Calculated properties

* monoclinic Ni$_5$O$_7$ (space group C2/m, monoclinic): r2SCAN+U maximum atomic magnetic moment μ$_{max}$ 1.66 Bohr magnetons, J$_s$ 0.00 T, FM stabilisation energy against the most favourable competing order -90 meV per magnetic atom
* hexagonal Nb$_4$As$_3$N (space group P6$_3$/mmc, hexagonal), (10$\bar{1}$0) surface: r²SCAN electron work function 4.53 eV
* ScTiCN (space group P4/mmm): r²SCAN average volume per atom 10.8 Å^3/atom
* chalcopyrite ZnSiP2 (space group I-42d): HSE theoretical bandgap 2.00 eV [experimental value: band gap 2.13 eV (77 K, pseudodirect or indirect, weak, E perpendicular to c, possibly defect-related, absorption)]
* rhombohedral TiWC$_2$ (space group R$\bar{3}$m, rhombohedral): GGA-PBEsol magnetization M 0.00 μ_B/atom
* monoclinic La$_2$FeRhO$_6$ (space group P2$_1$/c, monoclinic), (100) surface: r²SCAN surface energy per unit area 1.42 J/m²
* LiCaAsO4 (space group P31c): r²SCAN shear modulus G 39 GPa, E 100 GPa
* CsGd2CuS4 (space group Cmcm): r2SCAN+rVV10 crystallographic density D$_x$ 5.43 g/cc, signed distance to the hull of all other phases (positive above) -23 meV/atom, cohesive energy of the solid 5.13 eV/atom
* orthorhombic Co$_5$B$_{16}$ (space group Pmma, orthorhombic): r²SCAN average volume per atom 7.2 Å^3/atom
* Ba2LaAu2Zn (space group P4/mmm): r²SCAN shear modulus G 17 GPa, E 45 GPa
* tetragonal LiCu$_2$TaSe$_4$ (space group P$\bar{4}$2m, tetragonal), temperature: 300: Boltzmann equation in PET-MAD, on a structure that the potential relaxed and DFT didn't wave-like tunneling fraction of κ$_L$ at room temperature from the Boltzmann transport equation with a machine learning potential 1.30 %, relative weight of the four-phonon channel in the scattering of phonons that carry heat, from MLIP-based Boltzmann transport at room temperature 18.2 %, κ-weighted median phonon MFP (MLIP, BTE, 300 K) 72.5 nm, a-axis lattice thermal conductivity at room temperature (BTE, machine-learned potential) 6.09 W/m·K, κ$_{ph}$,b (300 K, MLIP + BTE) 6.09 W/m·K, c-axis lattice thermal conductivity at room temperature from the Boltzmann transport equation with a machine-learned potential 2.41 W/m·K
* rhombohedral MnCo$_4$ (space group R$\bar{3}$m, rhombohedral): r²SCAN average volume per atom 11.4 Å^3/atom